We ran r²SCAN on HSE06 geometries on the S-Ti pair (S_O–Ti_Hf) in baddeleyite-type HfO2 (charge -1, spin 1/2, on the O site with 3 Hf at a mean 2.08 Å, about C1 symmetry, nucleus: Hf with 6 O at 2.04 to 2.29 Å and 1 S at 2.49 Å, 3.95 Å from the atom with the most spin) and found that its integrated spin magnetization in the atom's Voronoi volume is 0.011 electrons.